Computed values

1. AgMg(110) on YF3(010) (β-YF3 structure): r2SCAN+rVV10 with HSE06 band edges Schottky barrier height for electrons 2.87 eV
2. Sc in place of Al, Ga or In at the interface of In0.5Al0.5As on In0.5Ga0.5As(001), 1.44×10¹⁴ per cm²: r2SCAN E$_{rel}$ (Ga site, In$_{0.5}$Ga$_{0.5}$As interior, main interface site = 0) 0.02 eV, energy on the Ga site in the eighth atomic layer of In$_{0.5}$Ga$_{0.5}$As relative to the main interface site 0.02 eV, energy of the Ga-site substitutional defect in the fourth atomic layer on the In$_{0.5}$Ga$_{0.5}$As side, relative to the primary interface site 0.03 eV, energy for Ga-site substitution in the second In$_{0.5}$Ga$_{0.5}$As atomic layer with respect to the main interfacial site 0.00 eV, relative energy E$_{rel}$ at the indium site in the 1st atomic plane of In$_{0.5}$Al$_{0.5}$As (main interface site taken as zero) 0.13 eV, relative energy E$_{rel}$ at the aluminum site in the 1st atomic plane of In$_{0.5}$Al$_{0.5}$As (main interface site taken as zero) 0.04 eV
3. cubic MgAl$_2$O$_4$ (110)/body-centered cubic Ta (110) interface: r2SCAN+rVV10 (remark: this method missed its lab check) out-of-plane ε$_∞$ of the film 2.94
4. pyrochlore-type La$_2$Zr$_2$O$_7$ (110)/orthorhombic RbO (011) interface: r2SCAN+rVV10 work of interfacial separation 0.58 J/m², shortest film–substrate distance 2.11 Å, interfacial dipole energy 1.71 eV
5. rhombohedral Cs$_2$O (0001)/triclinic In$_4$Sn$_3$O$_{12}$ (001) heterojunction: r2SCAN+rVV10 with HSE06 band edges valence band offset E$_v$(Cs$_2$O) − E$_v$(In$_4$Sn$_3$O$_{12}$) 2.88 eV, conduction band offset E$_c$(Cs$_2$O) − E$_c$(In$_4$Sn$_3$O$_{12}$) 2.36 eV
6. interface between Ru$_2$B$_3$ and ZnTe (110): r2SCAN areal energy density of the interface 1.16 J/m²
7. SrVO3 on 3C-SiC(110): r2SCAN areal energy density of the interface -0.51 J/m²
8. epitaxial ZrO2 on Si(001), with 2 added O atoms: r2SCAN with dielectric-dependent hybrid r2SCAN band edges (remark: doubtful; this method failed its lab check) CBM of ZrO$_2$ above the VBM of Si 1.65 eV
9. Ag(001) on WO3(010) (monoclinic tungsten trioxide structure): r2SCAN+rVV10 interfacial distance 1.73 Å
10. face-centered cubic Al (110)/cubic AlP (110) interface: r2SCAN+rVV10 (remark: this method failed a lab check: work of separation) work of interfacial separation 1.09 J/m²
11. Zn (0001) coating on baddeleyite-structured ZrO$_2$ (001): r2SCAN+rVV10 (remark: this method failed a lab check: a work of adhesion's change between two substrates) work of separation (WoS) 0.64 J/m², W$_{ad}$ (capped at 2γ_metal) 0.64 J/m², equilibrium wetting angle θ$_{eq}$ 84 °
12. hexagonal BeO (11$\bar{2}$0)/rhombohedral Ga$_3$PO$_7$ (11$\bar{2}$0) interface: r2SCAN+rVV10 shortest film–substrate distance 1.63 Å
13. β-Ga$_2$O$_3$/β-Ga$_{1.25}$Al$_{0.75}$O$_3$ heterojunction on β-AlGaO$_3$(010): a dielectric-dependent hybrid+SOC conduction band offset E$_c$(β-Ga1.25Al0.75O3) − E$_c$(β-Ga2O3) 0.820 eV, computed energy gap of β-Ga$_2$O$_3$ 5.234 eV, computed energy gap of β-Ga1.25Al0.75O3 6.045 eV
14. C2/c Y2SiO5(10-1) on R-3m BaSiF6(11-20): r2SCAN+rVV10 with HSE06 band edges valence band offset E$_v$(Y$_2$SiO$_5$) − E$_v$(BaSiF$_6$) 2.53 eV, conduction band offset E$_c$(Y$_2$SiO$_5$) − E$_c$(BaSiF$_6$) -1.23 eV
15. orthorhombic In$_4$Se$_3$ (010)/tetragonal PrOBr (001) heterojunction: r2SCAN+rVV10 with HSE06 band edges (remark: 4f levels left out) valence band offset E$_v$(In$_4$Se$_3$) − E$_v$(PrOBr) 2.62 eV, conduction band offset E$_c$(In$_4$Se$_3$) − E$_c$(PrOBr) -2.14 eV
16. a-SiO$_2$/largely crystalline HfO$_2$ with a dipole layer of mixed oxide, 75% Mo plus 25% Sc: r2SCAN (remark: a learned potential made the glass) V$_{th}$ shift -0.142 V, increase in total thickness (Δd) 3.922 Å, excess energy per cation over the crystalline oxide -0.097 eV